Simulation summary

Formula, Case, Theory, Remark, Isotropic hyperfine interaction with the ²⁹Si nucleus [MHz], A_dip(²⁹Si) (A∥ = A_iso + 2A_dip) [MHz]
4H-silicon carbide, "chlorine–carbon complex (Cl_C–C_Si), 4H polytype, charge 0, spin 1/2, on the hexagonal site of C and the quasi-cubic site of Si, about Cs symmetry, nucleus: Si with 4 C at 1.88 to 1.89 Å, 2.65 Å from the atom with the most spin", r²SCAN on HSE06 geometries, the isotropic part lacks core polarization, -20.4, -0.99